At the ωB97M-V//r²SCAN+rVV10 level, Si2Cl6 adsorbed on methylated a-SiO2 representing SiOCH, with surface densities of 2.8 nm⁻² for Si-CH3 and 1.4 nm⁻² for OH (1.45 nm² supercell) (remark: not checked against measurements; one patch of a glass that a learned potential made; the slab may have a lower form) shows a ΔE_ads for the molecularly adsorbed state (negative = stable) of -0.60 eV.
At the LAK on r²SCAN geometries level, SiGe (F-43m) with 6.25% of the Si atoms replaced by In (1.5×10²¹ cm⁻³) (ordered alloy, periodic dopants in charge state q = 0, undoped lattice parameters from r2SCAN, w/o SOC) (remark: the same calculation in HSE06 missed its lab check; the mass is rough, as the band is strongly mixed) shows an optical effective mass of holes m*_opt of 0.375 mₑ and an unscreened Drude plasma energy of 2.32 eV.
At the PBEsol ΔSCF on r²SCAN+rVV10 geometries level, a C atom (in C9H24HfN3; bonded to 3 H and C; one of 3 alike) of the adsorbed product of the step Hf(NEtMe)4 → Hf(NEtMe)3* + NEtMe* on clean monoclinic ZrO2(-111) surface (adsorbed at an areal density of 0.75/nm²) (remark: its lab check passed, but had no case like this; the product may have lower forms) shows a C 1s core ionization energy (relative to the vacuum level of the surface with no adsorbate, calibrated using one experimental peak) of 289.97 eV.
According to r²SCAN-D4//ωB97X-D3(BJ), the gas-phase dissociation Sn(tBu) → Sn + tBu (remark: not checked against measurements; an atom's spin-orbit lowering may be too small) has a D_0 of 1.56 eV.
According to HSE06-D3(BJ)//r²SCAN+rVV10, the reaction OH* + MeSH → SMe* + H2O (MeSH = methanethiol) on amorphous Al2O3 with 7.2 OH per nm² (1.11 nm² cell) (remark: not checked against measurements; one patch of a glass that a learned potential made; the product isn't quite the equation's; the slab has a lower form) has a reaction energy between isolated reactants and isolated products of 0.00 eV.
At the r²SCAN level, Mo on Cu's site in Cu2O in Pn-3m shows a minimum Mo–O interatomic distance in charge state +1 of 1.74 Å, a displacement of Mo from the lattice site in charge state +1 of 0.32 Å, a minimum Mo–O interatomic distance in charge state 0 of 1.75 Å, a displacement of Mo from the lattice site in charge state 0 of 0.52 Å, a minimum Mo–O interatomic distance in charge state -1 of 1.75 Å and a displacement of Mo from the lattice site in charge state -1 of 0.51 Å.
According to r²SCAN+rVV10//rev-vdW-DF2, the reaction Al(CH2CHCH2)(CH3)* → Al(CH2CHCH2)* + CH3* on Al/Ir-terminated IrAl(110) (remark: the same calculation in rev-vdW-DF2 missed its lab check; the saddle has no imaginary mode on a rigid slab) has a reaction barrier measured from the adsorbed reactant of 1.06 eV.
According to HSE06, F_{i} in c-In2O3 (remark: a lower state may be missing; the host's gap may be too narrow; this method missed its lab check) has an acceptor ionization energy (0/−) of 0.85 eV and a charge-state transition level (0/−) under the CBM of 1.75 eV.
At the r²SCAN level, an N dangling bond (backed by three Al) near the interface of Al2O3 on Al0.25Ga0.75N(0001) (1.3 Å into the Al0.25Ga0.75N from interface 2, the N face, (000-1), of Al0.25Ga0.75N against Al2O3, Fermi level at the VBM of Al0.25Ga0.75N, against H2 molecules) (remark: one site in one model; not checked against measurements) shows an E^f (q = +1), H-passivated site as reference of 2.28 eV, an E^f (q = 0), H-passivated site as reference of 2.44 eV and an E^f (q = -1), H-passivated site as reference of 3.43 eV.
According to r²SCAN, a Ga atom (bonded to 4 O at 1.79 to 1.91 Å) in amorphous In-Ga-Zn-O (In:Ga:Zn = 1:1:4) (pristine, quenched model 1) (remark: such values missed their lab check; a learned potential made the glass) has a gallium-71 quadrupolar coupling C_Q of -25.6 MHz and an EFG asymmetry parameter η of 0.53.
According to harmonic transition-state theory on RPBE//rev-vdW-DF2, the reaction cyclo[C(CH2CH3)CH2CH2CH2CH]* → cyclo[C(CH2CH3)CH2CH2CHCH]* + H* on Si-terminated CoSi2(111) has a log10 of the reverse rate coefficient in s⁻¹ per surface site at 300 °C, for unit coverages of the reacting species of 3.2 and a log10 of the reactive sticking probability at 300 °C of -16.9.
According to RPBE at r²SCAN's lattice, N_{O}–Ta_{Hf} in monoclinic HfO2 (defect charge 0, O site with CN = 4, C1 point symmetry) has a N–Ta bond length at the defect of 1.980 Å.
According to HSE06, F_{O}–V_{Ga} in monoclinic Ga2O3 (charge 0, spin 1, on the Ga site with 4 O at a mean 1.84 Å and the O site with 3 Ga at a mean 1.91 Å, about C1 symmetry, nucleus: F with 2 Ga at 1.95 to 1.97 Å, part of the defect, 6.33 Å from the atom with the most spin) (remark: in a test radical the isotropic part was over 25% off the all-electron value) has a ¹⁹F principal hyperfine coupling constant (smallest in magnitude) of -1.06 MHz, a ¹⁹F principal hyperfine coupling constant (intermediate in magnitude) of -1.56 MHz, a largest-magnitude ¹⁹F HFC tensor principal component of 2.36 MHz and a core spin-polarization component of the ¹⁹F isotropic HFCC of -0.39 MHz.
According to scalar-relativistic Hartree-Fock, the isolated neutral H–Ne diatomic system (pair energy minus the sum of the isolated-atom energies, lowest state found) (remark: not checked against measurements) has an interatomic potential at 2 Å of 0.205 eV, an interatomic potential at 2.2 Å of 0.107 eV and an interatomic potential at 2.4 Å of 0.055 eV.
At the r²SCAN+rVV10 level, rock-salt MgO with 1 Be for Mg in 16 formula units ((001) film at +2% biaxial strain, space group Cm) (remark: not checked against measurements) shows an average Mg bond length of 2.102 Å, a minimum Mg bond distance d_min of 2.015 Å, an effective number of neighbours coordinating magnesium of 5.9, a maximum magnesium offset with respect to its site in the ideal structure of 0.10 Å, an average Be bond length of 1.659 Å and a minimum Be bond distance d_min of 1.657 Å.
According to r²SCAN ΔSCF on r²SCAN+rVV10 geometries, an N atom (bonded to 3 C, and to Si of the surface) of intact adsorbed NMe3 on bare Si(100), with buckled dimers (p(2×2)) (coverage 0.85 per nm²) (remark: not checked against measurements) has a core-level N 1s binding-energy shift (relative to N bonded to 3 C in gaseous NMe3) of 1.60 eV, an initial-state part of the N 1s shift (relative to N bonded to 3 C in gaseous NMe3) of 4.01 eV and a final-state (screening) part of the N 1s shift (relative to N bonded to 3 C in gaseous NMe3) of -2.41 eV.
At the HSE06 ΔSCF on r²SCAN geometries level, a Ga atom (with a share of the trapped electrons; neighbours O at 1.86, 1.88 and 1.94 Å; nearest metal In at 2.66 Å; 1.47 Å from the defect) at an O vacancy (charge 0; the missing O was bonded to 3 In and 1 Ga; nearest metals Ga at 1.5 Å, In at 1.8 Å, In at 2.4 Å, In at 3.3 Å and Ga at 3.3 Å) in amorphous InGaO_x (In/Ga = 3/1) (remark: not checked against measurements; a learned potential made the glass) shows a core-electron binding energy shift ΔCEBE of Ga 2p from the Ga mean in the defect-free film of -0.40 eV.
At the PBEsol on r²SCAN+rVV10 geometries level, perovskite SrTiO3 ((110) film clamped to the lattice of SrVO3, space group Imm2, pseudocubic axes a ≤ b) (remark: this method missed its lab check) shows a high-frequency dielectric constant along a of 6.32, an optical dielectric constant along the b axis of 6.32 and an optical dielectric constant along the c axis of 6.32.
At the DD-RSH-CAM level, Li_{i} in tetragonal GeO2 shows a minimum Li–O interatomic distance in charge state +1 of 1.72 Å.
According to ωB97M-V/C-PCM//B3LYP-D4, the aqueous cleavage of the Si-H bond of Si-H on the dimer of a nine-atom cage cut from Si(100) and capped with H (a cluster model of silicon) by F⁻ (3 additional explicit water molecules, 1 M etchant, associative mechanism) (remark: this method missed its lab check) has a G(product complex) − G(separated reactants) at 25 °C of -16.4 kJ mol⁻¹.
At the PBE0-D3(BJ)//ωB97X-D3(BJ) level, dissociative electron ionisation of an isolated S2Cl2 molecule into SSCl⁺, atomic chlorine and 2 outgoing electrons (parent molecule: disulfur dichloride) (remark: not checked against measurements) shows a 0 K thermochemical limit for the reaction of 11.37 eV.
At the r²SCAN+rVV10 level, MoCl5 adsorbed on pristine NiAl(110) (0.92 nm² supercell) (remark: not checked against measurements) shows a ΔE_ads for the molecularly adsorbed state (negative = stable) of -3.66 eV.
According to ωB97M-V//ωB97X-D3(BJ), gaseous AlF3(thf) (name: trifluoro(tetrahydrofuran)aluminium) has a contribution of oxygen 2p atomic orbitals to the molecular orbital that loses an electron on vertical ionization of 55 %, a contribution of hydrogen 1s atomic orbitals to the molecular orbital that loses an electron on vertical ionization of 22 %, a contribution of carbon 2p atomic orbitals to the molecular orbital that loses an electron on vertical ionization of 17 %, a contribution of fluorine 2p atomic orbitals to the molecular orbital that loses an electron on vertical ionization of 4 % and an rms radius of the hole orbital for vertical ionization of 1.6 Å.
According to optB88-vdW//rev-vdW-DF2, the decomposition of the HCl adsorbate to Cl and H adatoms on molybdenum (321) (remark: the same calculation in rev-vdW-DF2 missed its lab check; no saddle, as the path falls straight to the products) has a forward barrier on the proposed reaction coordinate, measured from the adsorbed reactant of 0.00 eV and a highest energy on the proposed pathway, relative to the vapour-phase reactant of -0.41 eV.
At the rev-vdW-DF2 level, SiI4/Co(0001), clean surface (coverage 1.19 per nm², reacted: split into Si (on Co) and 4 × I (on Co), 4 I-Si bonds opened) (remark: the same calculation in r2SCAN+rVV10 missed its lab check) shows an adsorption energy of the reacted state relative to the gas-phase molecule (negative if exothermic) of -5.84 eV.
At the PBE0-D3(BJ)//ωB97X-D3(BJ) level, gaseous HNO3 (name: nitric acid) (remark: not checked against measurements) shows an IE_ad (cation made up of loosely associated fragments) of 11.25 eV, an adiabatic EA (large bond elongation in the anion) of 0.79 eV and a VDE at the anion's greatly elongated equilibrium geometry of 2.98 eV.
According to r²SCAN+rVV10, Cd-doped wurtzite ZnO with Cd on 25% of cation sites ((0001) growth plane, +1% biaxial strain, one quasi-random Zn36Cd12O48 simulation cell, free of domain walls) has a frozen-ion piezoelectric stress coefficient e33 of -0.63 C m⁻², an ionic contribution to the piezoelectric coefficient e33 of 2.24 C m⁻² and an elastic constant C33 without internal-strain relaxation of 266 GPa.
According to PBEsol, substitutional vanadium in Ge (-1 charge state with 2 unpaired e⁻) (remark: from a small supercell, whose images affect the defect strongly; the host's gap nearly or wholly closes in this functional) has a direction-independent on-site spring constant k of vanadium of 11.6 eV/Å².
According to PBE0-D3(BJ), gaseous SnI3 has a μ of 1.11 D, an ε_HOMO of -6.89 eV, a calculated ε_LUMO − ε_HOMO of 2.10 eV, a zero-point vibrational energy of 4.3 kJ mol⁻¹, a standard molar entropy at 298 K of 397 J/(mol K) and a harmonic ν̃ of the most intense IR band of 205 1/cm.
At the harmonic transition-state theory on optB88-vdW//rev-vdW-DF2 level, the decomposition of the PF adsorbate to F and P adatoms on rhodium (211) (remark: the same calculation in rev-vdW-DF2 missed its lab check on barriers) shows a base-10 logarithm of the forward reaction rate constant in s⁻¹ at 200 °C of 4.0, a base-10 logarithm of the forward reaction rate constant in s⁻¹ at 300 °C of 5.5, a base-10 logarithm of the forward reaction rate constant in s⁻¹ at 400 °C of 6.7 and a log10 of the reverse rate coefficient in s⁻¹ per surface site at 300 °C, for unit coverages of the reacting species of 4.7.
At the HSE06+rVV10 on r²SCAN+rVV10 geometries level, single Ag adatom on a free-standing pristine 1T-PtS2 monolayer (relaxed adsorbed position, 48 atoms per periodic cell of the sheet) (remark: the spin state depends on the k-mesh) shows a highest occupied molecular orbital (HOMO) energy with respect to the vacuum on the atom's side of the sheet of -4.97 eV and an energy of the lowest unoccupied state referenced to the atom-side vacuum level of -4.34 eV.
At the r²SCAN level, Cu on W's site at the top of the slip by 1/2[1-11] on (110) in W in Im-3m (remark: not checked against measurements; the reference site may not be converged) shows a segregation energy at the site closest to the fault plane (negative = bound) of -0.921 eV and a Δγ per 1% of sites (dilute random solution estimate) of -47.5 mJ/m².